When trigonal Al2Cr2MoNbC2 (P3m1, trigonal) is calculated with DFT-PBEsol, the density of states within about 0.2 eV of the Fermi level is 0.594 states/eV per atom.